Simulation summary

Within r2SCAN+SOC, the (11-20) facet of Ta4Al2CN (space group P-3m1) (7.5 Å thick film) is found to have a work function of 3.80 eV.

Within HISS, the (110) facet of FeRhCoGa (space group F-43m) (4.1 Å thick film) (remark: doubtful: the cells may be in different spin or electronic states, so their differences needn't come from the stated change) is found to have a work function of 4.47 eV.

The (10-11) facet of AlB2-type ScB2 (12.8 Å thick film) was studied in HSE06, where its work function equals 3.80 eV. When ScB2 (P6/mmm) is measured, the work function is 2.8 eV (Richardson value, stabilized emission, thermionic emission).

The (10-10) facet of CrGe (space group P6/mmm) (18.6 Å thick film) was studied in LDA, where its work function equals 4.71 eV.

Within PBEsol, the (110) facet of Au2Ag8Zn (space group C2/m) (7.8 Å thick film) is found to have a work function of 4.35 eV.

The (110) facet of MgScCuZn (space group F-43m) (6.8 Å thick film) was studied in v2-sregTM, where its work function equals 3.95 eV.

Within rMGGAC, a (10-10)-cut slab of Y3Pt2AuZn3 (approx. thickness 13 Å, La instead of the outermost Y) is found to have a work function of 2.59 eV.

The (100) facet of Y2Pt2Sn (space group P4/mbm) (11.4 Å thick film) was studied in r2SCAN, where its work function equals 3.12 eV.